When Ca4SbB3O10 (space group Cm) is calculated with PBE, the D_calc is 3.336 g/cm³, the average distance from each atom to its closest neighbor is 1.666 Å, the length of lattice vector a is 8.125 Å, the lattice parameter b is 16.30 Å, the lattice constant c is 3.626 Å and the conventional unit-cell parameter β is 100.3 °.